triclinic C24H16Cl2Cu2N2O2 (P-1)
functional: r2SCAN+rVV10 shifted to the HSE06 gap
index of refraction at 589 nm along a principal axis tilted 23° from a: 1.68
RI at 589 nm (36° from the c axis): 2.32
refractive index for 589 nm light polarised at an angle of 40° to the b-axis: 2.93

trigonal Hf3Sc2N4 (P-3m1)
functional: r2SCAN meta-GGA
R at λ = 450 nm: 28 %
R at λ = 550 nm: 40 %
R at λ = 633 nm: 43 %
R at λ = 650 nm: 45 %

orthorhombic Ga6Pd5Ca3 (Pmmn)
functional: r2SCAN meta-GGA
avg. Bader vol. (Ca): 13.2 Å^3
avg. Bader vol. (Pd): 22.5 Å^3
avg. Bader vol. (Ga): 17.2 Å^3

Mg3TeO6 (P21/c)
functional: r2SCAN shifted to the HSE06 gap
index of refraction for b-polarized light (589 nm): 1.80
index of refraction at 589 nm along a principal axis tilted 24° from a: 1.82
RI at 589 nm (58° from the c axis): 1.82

monoclinic Ag2Mg3Sr4 (C2/m)
functional: r2SCAN meta-GGA
silver electric field gradient (V_zz): 5.32 ×10²¹ V/m²
asymmetry parameter of the electric field gradient at Ag: 0.46

hexagonal Ti2CSe (P6_3/mmc)
functional: r2SCAN meta-GGA
mean imaginary dielectric constant ε₂ due to interband transitions at wavelengths of 800 to 2500 nm: 36

Ag6SeF5 (C2/m)
functional: r2SCAN meta-GGA
plasma frequency: 1.83 eV
root mean square (RMS) electron velocity on the Fermi surface: 1.90 ×10⁵ m/s
ρ_0λ product: 29.9 ×10⁻¹⁶ Ω m²
plasma frequency along the direction where it is lowest: 0.82 eV
largest principal value of ω_p: 2.39 eV
resistivity × MFP along the best axis: 18.9 ×10⁻¹⁶ Ω m²

Ag2GaBi (R-3m)
functional: r2SCAN meta-GGA
n(Bi 6s) per atom summed over filled states: 1.9
centroid of the occupied Bi 6s PDOS (E_F = 0): -10.81 eV
n(Bi 6p) per atom summed over filled states: 3.3
centroid of the occupied Bi 6p PDOS (E_F = 0): -2.83 eV

monoclinic Zn2Ag4Ba3 (C2/m)
functional: r2SCAN meta-GGA
hyperbolic spectral bandwidth Δ(ħω): 0.00 eV
mean imaginary dielectric constant ε₂ due to interband transitions at wavelengths of 800 to 2500 nm: 28

monoclinic TaK5O5 (C2/c)
functional: r2SCAN meta-GGA
CBM effective mass: 0.58 m_e

orthorhombic Ni5HfO10B2 (Pnma)
functional: r2SCAN+U
CBM effective mass: 8.30 m_e

Mg2GeO4 (Imma)
functional: r2SCAN meta-GGA
n(Ge 4s) per atom summed over filled states: 0.6
germanium 4s band centre (filled states only, valence band top at zero): -6.91 eV
n(Ge 4p) per atom summed over filled states: 0.9
germanium 4p band centre (filled states only, valence band top at zero): -4.02 eV
n(O 2p) per atom summed over filled states: 5.3
oxygen 2p band centre (filled states only, valence band top at zero): -2.02 eV